crystal & space group & system & theory & energy relative to the unstrained cell [meV/atom] & uniaxial stress, positive in tension [GPa] \\
\hline
SnHf4S3Se7 & P3m1 & ε = +1.6% along [1-100], all other strain components zero & PET-MAD-S 1.6+D3(BJ) (machine-learned potential) & 2.294 & 1.862 \\